Computed values

compound  case  functional  remark  result
clean, distorted cubic TaN(100) surface  Si atom (bonded to 3 Cl, and to N of the surface) of intact adsorbed Si2Cl6, coverage 0.65 per nm²  r2SCAN+rVV10  the thin slab distorts; the surface is metastable, as it has a lower form; partly dissociated, with a bond stretched by over 18%  minimum bond distance r_min(Si–Cl) 2.50 Å; longest Si–Cl bond length 2.52 Å; Si–N bond length to the surface 1.78 Å; height z (z = 0 at the top heavy atom of the adsorbate-free surface) 2.1 Å
bare GaN(10-10)  Si atom (in Cl4Si2; bonded to 2 Cl and Si, and to N of the surface; one of 2 alike) of reacted Si2Cl6 (split into Cl4Si2 (on Ga and N) and 2 × Cl (on Ga)), coverage 1.01 per nm²  r2SCAN+rVV10  other products may be lower  minimum bond distance r_min(Si–Cl) 2.02 Å; longest Si–Cl bond length 2.14 Å; internuclear distance of the silicon-silicon bond 2.37 Å; Si–N bond length to the surface 1.73 Å; height z (z = 0 at the top heavy atom of the adsorbate-free surface) 1.8 Å
bare Mo(110)  Si atom (bonded to 2 Cl, and to 3 Mo of the surface) of intact adsorbed SiCl2, coverage 0.89 per nm²  r2SCAN+rVV10  at best metastable, as a reacted form is lower  minimum bond distance r_min(Si–Cl) 2.18 Å; longest Si–Cl bond length 2.23 Å; shortest Si–Mo bond length to the surface 2.40 Å; maximum bond length r_max(Si–Mo_surf) 2.72 Å; height z (z = 0 at the top heavy atom of the adsorbate-free surface) 2.0 Å
hydroxyl-terminated monoclinic HfO2 (-111) (terminal OH: 2.3 nm⁻², bridging OH: 2.3 nm⁻², H2O: 2.3 nm⁻²)  Si atom (in Cl3Si; bonded to 3 Cl, and to 2 O of the surface) of reacted SiCl4 (split into Cl3Si (on Hf and O) and Cl (with no bond to the surface)), coverage 0.76 per nm²  r2SCAN+rVV10  other products may be lower  minimum bond distance r_min(Si–Cl) 2.12 Å; longest Si–Cl bond length 2.20 Å; shortest Si–O bond length to the surface 1.63 Å; maximum bond length r_max(Si–O_surf) 1.79 Å; height z (z = 0 at the top heavy atom of the adsorbate-free surface) 0.2 Å